Computed values

ordered Hf0.5Ti0.5O2 (P21) by PBEsol → closest atom–atom distance 1.833 Å
monoclinic TaTe2 (C2/m), isolated sheet, N = 2 layers by LDA (remark: doubtful) → density of states within about 0.2 eV of the Fermi energy 0.372 states/eV per atom
(010) PdS2 surface (Pbca), 8.4 Å thick layer by LDA → average nearest-neighbor distance 2.137 Å, slab thickness between the outermost nuclei 7.046 Å, closest atom–atom distance 2.028 Å
AlBN2, isolated sheet by RPBE → VBM depth below vacuum 5.22 eV
MoWGe2Si2, thin (100)-oriented layer, about 8 Å thick, orientation given in the ordered crystal's axes, with hafnium in place of the outermost germanium by PBE → density of states within about 0.2 eV of the Fermi energy 0.678 states/eV per atom
Nb3ZrC2N2 (P3m1), neutral H interstitial, relative to the pure elements, supercell of 32 atoms by PBEsol → energy of formation 0.79 eV
(010) FeAsS surface (P21/c), 14.0 Å thick layer by PBE (remark: doubtful) → CBM depth below vacuum 4.65 eV
MoWS3Se (Cm), isolated sheet, N = 2 layers by PBE0@PBE → computed Eg (direct) 2.585 eV
(10-10) Li3N surface (P6/mmm), 9.4 Å thick layer by PBEsol → average nearest-neighbor distance 2.005 Å, slab thickness between the outermost nuclei 8.362 Å, closest atom–atom distance 1.925 Å
GaAs (P3m1), Fe atom occupying a Ga lattice site, 1/18 substitution by PBEsol → cell parameter a 4.003 Å, lattice constant c 6.594 Å, doped-site bond distance d_avg, averaged over the 4 nearest neighbours 2.372 Å, relative variation of the volume per atom -0.541 %
VTiHf2Si8 (Cm) by PBE (remark: doubtful: it includes the strain energy of another functional's geometry) → ΔHf -0.47 eV atom⁻¹
(11-20) ZnGdSi surface (P-6m2), 10.2 Å thick layer by PBEsol → specific surface energy 1.62 J m-2
AgAuHg2Te2I2 (Pmc21) by PET-OMAD-S (machine-learned potential) → bulk modulus B0 24 GPa
ZnMgSr4N4 (Cmmm) by r2SCAN → average volume per atom 19.6 Å³/atom
BiSbSeTe2 (R3m) by RPBE+D3 → electron band mass 0.16 mₑ
TaC (P3m1) by PBE → density of states within about 0.4 eV of the Fermi energy 0.432 states/eV per atom
(11-20) Zn2CaSb2 surface (P-3m1), 6.6 Å thick layer by PET-OMat-S (machine-learned potential) → specific surface energy 0.43 J m-2
(100) θ-Al2O3 surface, 17.4 Å thick layer by PBE → average nearest-neighbor distance 1.808 Å, slab thickness between the outermost nuclei 15.57 Å, closest atom–atom distance 1.768 Å
(11-20) ordered ZnS0.6Se0.4 surface (R3m), 3.9 Å thick layer by PBEsol → VBM depth below vacuum 6.02 eV
(100) ZnAgZrC2 surface (I-4m2), 8.1 Å thick layer by PBE → specific surface energy 0.71 J m-2
BeLiAs, thin (100)-oriented layer, about 9 Å thick, orientation given in the ordered crystal's axes, with silver in place of the outermost lithium by PBE → CBM depth below vacuum 4.00 eV
cubic SrTiO3 (Pm-3m), neutral Sr-on-Ti antisite, 35-atom cell, from the pure elements by LDA (remark: doubtful) → energy of formation 9.72 eV
Sn4SeSO6 (R3m) by PBEsol → ΔHf -1.26 eV atom⁻¹
AuCu3-type In3Y (Pm-3m) by WC (remark: doubtful) → density of states within about 0.2 eV of the Fermi energy 0.469 states/eV per atom, ⟨vF⟩ 6.418 10⁵ m/s
PtSnS2Se2 (C2/m) by PBE+D3(BJ) → cell parameter a 12.21 Å, lattice parameter b 3.731 Å, lattice constant c 6.416 Å, crystal density 7.009 g/cm³, average nearest-neighbor distance 2.472 Å, cell angle beta (conventional cell) 119.7 deg
MnCo2 (P-3m1) by PBEsol → density of states within about 0.2 eV of the Fermi energy 1.536 states/eV per atom, ⟨vF⟩ 2.864 10⁵ m/s
GaNb2C (P63/mmc), neutral vacant Ga site, 32-site supercell by LDA → mean outward relaxation of the nearest neighbours around the defect -0.015 Å, largest displacement of a host atom 0.078 Å
PtTiSTe3 (Pm), Bi atom occupying a Te lattice site (site 2 of 3), 1/12 substitution by LDA (remark: doubtful: it includes the strain energy of another functional's geometry) → substitutional energy 0.31 eV
(110) ordered Mg0.8Zn0.2O surface (C2/m), 5.6 Å thick layer by PBE → computed energy band gap 1.30 eV
ZrSnS2Se2 (P2/m) by PBE+D3(BJ) → cell parameter a 5.885 Å, lattice parameter b 3.711 Å, lattice constant c 6.582 Å, cell angle beta (conventional cell) 93.80 deg
In4GaAs5 (Imm2) by PBE → cell parameter a 4.315 Å, lattice parameter b 21.58 Å, lattice constant c 6.099 Å, crystal density 5.285 g/cm³, average nearest-neighbor distance 2.605 Å, closest atom–atom distance 2.501 Å
MgZnTe2 (R3m), (11-20) surface, 6.6 Å film by PBEsol → average nearest-neighbor distance 2.637 Å, slab thickness between the outermost nuclei 4.911 Å, closest atom–atom distance 2.577 Å